Simulation summary

Within rev-vdW-DF2, adsorbed RuCl₂(CO) on Ru(0001) with preadsorbed Cl at 5.9 atoms/nm² (slab cell with a surface area of 1.02 nm²) (remark: an adsorbed state may be short-lived) is found to have a shortest bond from adsorbate Ru to surface Ru of 2.45 Å, a shortest bond from adsorbate Cl to surface Ru of 2.39 Å, a Ru-C bond length within the adsorbate of 1.84 Å, a C-O bond length within the adsorbate of 1.16 Å and a longest Ru-Cl bond length within the adsorbate of 2.35 Å.